Calculated properties

crystal, case, functional, remark, low-temperature edge of the ALD window for temperatures scanned from 50 to 400 °C [°C]
"thermal ALD of Co on Co(0001) from Co(EtCp)2, then HCOOH", "doses: 10 Pa for 2 s then 100 Pa for 10 s, with 5 s purges", a mean-field microkinetic model on rev-vdW-DF2 (worse than guessing on published processes), "this model missed its lab check; may miss an oxide, with no Hubbard U; the model has no sink for the precursor's carbon, so any that stays limits growth; saturation is unsure, as dense layers rebuild the surface; rests on which adsorbates are assumed to crowd each other; the precursor may go on decomposing, so the real window may end far lower; the film may be impure", 325
"thermal ALD of Pt on Pt(111) from Pt(CH3)3Cp, then HI, then H2", "doses: 10 Pa for 2 s then 100 Pa for 10 s then 100 Pa for 10 s, with 5 s purges", a mean-field microkinetic model on rev-vdW-DF2 (worse than guessing on published processes), "this model missed its lab check; the precursor already loosens a ligand as it lands; the model has no sink for the precursor's carbon, so any that stays limits growth; the precursor may go on decomposing, so the real window may end far lower; the film may be impure; by-products leave only because the model's crowding weakens their binding; the window has gaps", 50
Ir thermal ALD on Ir(100) with Ir(CH2CHCH2)(CO)3 as the precursor and O3 as the co-reactant, "doses: 10 Pa for 2 s then 100 Pa for 10 s, with 5 s purges", a mean-field microkinetic model on rev-vdW-DF2 (worse than guessing on published processes), "this model missed its lab check; the precursor already loosens a ligand as it lands; the model has no sink for the precursor's carbon, so any that stays limits growth; the precursor may go on decomposing, so the real window may end far lower; the film may be impure; by-products leave only because the model's crowding weakens their binding", 150
"thermal ALD of Ni on Ni(111) from Ni(CH2CHCH2)Cp, then H2", "doses: 10 Pa for 2 s then 100 Pa for 10 s, with 5 s purges", a mean-field microkinetic model on optB88-vdW//rev-vdW-DF2 (worse than guessing on published processes), "this model missed its lab check; the model has no sink for the precursor's carbon, so any that stays limits growth", 275